First-principles data

1. Ag₂CrO₂ in P3̄m1: r2SCAN mean atomic volume 13.0 Å³/atom